Simulation summary

* In3GaSe2S2 [P3m1], neutral In vacancy (site 2 of 3), under +1.5% of biaxial strain in the (0001) plane, 32-atom cell: vdW-DF-cx (remark: doubtful) total spin magnetic moment of the cell 0.000 Bohr magnetons, largest single-site spin moment (m_max) 0.000 Bohr magnetons
* MgCl2, sheet: LDA ionization potential 7.61 eV
* Al3In3P2Sb4 [Cm, no. 8]: PBE atomic volume 29.7 A^3/atom
* AsGa3In4P6 [Cm, no. 8], neutral phosphorus-site vacancy (site 2 of 6), supercell of 28 atoms: PBEsol theoretical HOMO-LUMO energy gap ΔE_HL 0.000 eV
* (1 1 0)-oriented half-Heusler NiSbSc surface [F-43m, no. 216], 19.2 Å thick: r2SCAN ionization potential 3.91 eV
* InSn [P63/mmc], (10-10) surface, 8.0 Å film: r2SCAN work function φ 4.27 eV
* (1 1 0)-oriented HfO4Ti surface [I41md, no. 109], 7.1 Å thick: PBEsol ionization potential 7.60 eV
* (1 0 0)-oriented tetragonal perovskite HfO3Sr surface, 5.7 Å thick: MACE-MPA-0 (machine-learned potential) surface energy per unit area 1.04 J m-2